{"formula": "SnGa3Pd4Y2", "sg": "P-4m2, #115", "xc": "r2SCAN", "Y 4d PDOS per atom integrated over occupied states": 1.8, "band center ε_4d − E_F of occupied Y states [eV]": -2.42, "Pd 4d PDOS per atom integrated over occupied states": 9.3, "band center ε_4d − E_F of occupied Pd states [eV]": -3.60, "Ga 4s PDOS per atom integrated over occupied states": 1.2, "band center ε_4s − E_F of occupied Ga states [eV]": -6.80}